Computed values

formula, space group, case, functional, remark, result
Sr3Al, P4/mmm, -, HSE06 hybrid DFT, -, density of states within about 0.2 eV of the Fermi level 0.743 states/eV per atom; mean Fermi velocity 4.166 10⁵ m/s
LaRuBiO6, P312, -, HSE06 hybrid DFT, -, formation energy -1.68 eV per atom
SrCaSn3O8, Cm, -, DFT (PBEsol), -, volume 14.3 Å³ per atom
TaRe2MoP4, P3m1, -, DFT (PBEsol), -, elastic constant C33 496.4 GPa; elastic constant C44 169.6 GPa; Poisson's ratio (Hill average) 0.312; longitudinal speed of sound in a polycrystal 5.869 km/s; transverse speed of sound in a polycrystal 3.068 km/s; elastic Debye temperature 420.7 K
Ni2AuAl, P4/mmm, -, r2SCAN meta-GGA, -, volume 12.7 Å³ per atom
SrPtNi, Imma, -, r2SCAN meta-GGA, without LO-TO splitting, highest zone-center phonon 192 cm⁻¹
Pd3Au, I4/mmm, at 2 GPa, EAM (force field), -, volume 15.1 Å³ per atom
CdHg5Se2Te4, Cm, -, MACE-MPA-0 (machine-learned potential), -, lowest optical phonon at the zone centre (negative if imaginary) 23.76 cm⁻¹
ScPtRhZn, I-4m2, -, HSE06 hybrid DFT, -, formation energy -1.08 eV per atom
MnHfH6, R-3m, -, r2SCAN meta-GGA, -, lowest optical phonon at the zone centre (negative if imaginary) 58.48 cm⁻¹
CuAu2NiIn, P3m1, using the CuAu2AgIn cell parameters, DFT (PBEsol), -, mean distance to the nearest neighbour 2.639 Å; mean distance from the Ni site to its 8 nearest neighbours 2.832 Å
Ta10ZrV, C2/m, -, PBEsol+DMFT, -, calculated band gap 0.00 eV